Calculated properties

Q: What does PBEsol give for In1 O3 Sc1 (R32) (R32 chemical order, 88% hetero-pairs)?
A: The calculated density is 5.648 g/cm³, the ⟨d_NN⟩ is 2.085 Å, the a is 5.409 Å and the lattice parameter c is 28.93 Å.

Q: What does PBE+D3(BJ) give for Ge1 Se3 Sn1 Te1 (P3m1)?
A: The formation energy per atom is -0.2 eV per atom.